NbTcO4 (space group Pbcn), (001) surface / r2SCAN meta-GGA / electron work function: 5.03 eV
La4NiN2(001) surface (space group Cmcm, No. 63) / r2SCAN meta-GGA / electron work function: 2.94 eV
ScMg3(110) surface (space group I-43m, No. 217) / r2SCAN meta-GGA / electron work function: 3.37 eV
La3CSb(102) surface (space group Pnma, No. 62) / r2SCAN meta-GGA / electron work function: 3.03 eV
Hf2SbN(10-12) surface (space group P6_3/mmc, No. 194) / r2SCAN meta-GGA / electron work function: 4.08 eV
FeIrSn (space group F-43m), (110) surface / r2SCAN meta-GGA / electron work function: 4.55 eV
PtGa(001) surface (space group Pnma, No. 62) / r2SCAN meta-GGA / electron work function: 4.35 eV
Ca2Pt(102) surface (space group Pnma, No. 62) / r2SCAN meta-GGA / electron work function: 2.85 eV
Sc9Sn2N8(0001) surface (space group P-3m1, No. 164) / r2SCAN meta-GGA / electron work function: 4.94 eV
Fe2Co3Pd5(105) surface (space group P4/mmm, No. 123) / r2SCAN meta-GGA / electron work function: 4.91 eV
Ta2VTe2(001) surface (space group I4/mmm, No. 139) / r2SCAN+rVV10 / electron work function: 3.89 eV
Zr3C2(0001) surface (space group P-3m1, No. 164) / r2SCAN+rVV10 / electron work function: 4.59 eV
Zr15Ag2Hg2Sn(211) surface (space group P4_2/m, No. 84) / r2SCAN+rVV10 / electron work function: 3.62 eV
Ni2Al5Ge(10-1) surface (space group P2_1/m, No. 11), spin-restricted / r2SCAN meta-GGA / electron work function: 4.24 eV
MnAl (manganese aluminum) (space group Pmma, No. 51), (102) slab / r2SCAN meta-GGA / electron work function: 4.22 eV
Ni3GaSb(11-20) surface (space group P-6m2, No. 187), spin-restricted / r2SCAN meta-GGA / electron work function: 4.74 eV
MgCuGe (space group P4/nmm), (112) surface / r2SCAN meta-GGA / electron work function: 4.35 eV
Ta4PtZn2(221) surface (space group Cmmm, No. 65) / r2SCAN meta-GGA / electron work function: 4.25 eV
CaAl3(010) surface (space group Cmcm, No. 63) / r2SCAN meta-GGA / electron work function: 3.19 eV
beta-molybdenum digermanide(103) surface (space group I4/mmm, No. 139) / r2SCAN+rVV10 / electron work function: 4.55 eV
Fe3NiAl4(101) surface (space group P4/mmm, No. 123) / r2SCAN meta-GGA / electron work function: 4.34 eV
CsNb3Ge5 (space group P6/mmm), (0001) surface / r2SCAN+rVV10 / electron work function: 3.34 eV
BaPtSb(0001) surface (space group P6_3/mmc, No. 194) / r2SCAN meta-GGA / electron work function: 1.43 eV
Lu2RuAl(104) surface (space group P4/mmm, No. 123) / r2SCAN meta-GGA / electron work function: 3.70 eV
BiTh2O2 (space group I4/mmm), (103) surface / r2SCAN meta-GGA / electron work function: 2.90 eV
Pt2PbSb(101) surface (space group Pmmn, No. 59) / DFT (PBEsol) / electron work function: 4.34 eV
WPt2(015) surface (space group Immm, No. 71) / r2SCAN meta-GGA / electron work function: 5.35 eV
Ir3B (space group P63/mmc), (10-12) surface / r2SCAN meta-GGA / electron work function: 5.50 eV
TaMo2Te4 (space group P-1), (110) surface / r2SCAN meta-GGA / electron work function: 4.97 eV
CaThBi2(210) surface (space group P4/mmm, No. 123) / r2SCAN meta-GGA / electron work function: 4.06 eV
Zr2ZnN(100) surface (space group C2/m, No. 12) / DFT-LDA / electron work function: 3.56 eV
Ac3Bi2(0001) surface (space group R-3m, No. 166) / optB86b-vdW / electron work function: 3.12 eV